DFT results

According to DFT-PBEsol, intermetallic VRu$_3$ (space group Pm$\bar{3}$m) has an enthalpy of formation of -0.07 eV atom⁻¹.
At the DFT (LDA) level, Cd$_6$S$_3$Se$_2$Te (space group P$\bar{4}$m2) shows an enthalpy of formation of -0.55 eV atom⁻¹.
According to optB88-vdW, RuAgGaAl (space group F-43m) has an enthalpy of formation of -0.12 eV atom⁻¹.
At the optB86b-vdW level, In3Al2AsN2P2 (space group Cm) (remark: doubtful: it includes the strain energy of another functional's geometry) shows an enthalpy of formation of -0.30 eV atom⁻¹.
At the WC level, intermetallic SrCa$_2$Ga$_3$ (space group P4/mmm) shows an enthalpy of formation of -0.42 eV atom⁻¹.
At the r2SCAN+rVV10 level, intermetallic Ca$_3$YLu$_2$Ni$_6$ (space group Cmmm) shows an enthalpy of formation of -0.17 eV atom⁻¹.
According to DFT (r2SCAN), intermetallic CoPdSn$_4$ (space group P4/mmm) has an enthalpy of formation of -0.15 eV atom⁻¹.
At the hybrid DFT (HSE06) level, KLiSeO$_4$ (space group F$\bar{4}$3m) shows an enthalpy of formation of -1.45 eV atom⁻¹.